Task: estimate the PET-OMat-S (machine-learned potential) result for In3Ga2As2Sb3 (R3m) (remark: without LO-TO splitting).
Answer: highest phonon wavenumber at q = 0 (without LO–TO splitting) 230 cm⁻¹